HISS gives Rh7Co in Fm-3m (remark: not the ground state) a V/N of 13.4 Å³ per atom.

r2SCAN predicts that KIn3Br4 in Cmmm has a V/N of 36.4 Å³ per atom.

r2SCAN predicts that Ba2MgCdZn2Se6 in C2/m (-1.6% biaxial strain in the (010) plane) has a V/N of 25.4 Å³ per atom.

LDA predicts that rock-salt barium monoxide in Fm-3m (+1.2% biaxial strain in the (001) plane) has a V/N of 20.7 Å³ per atom.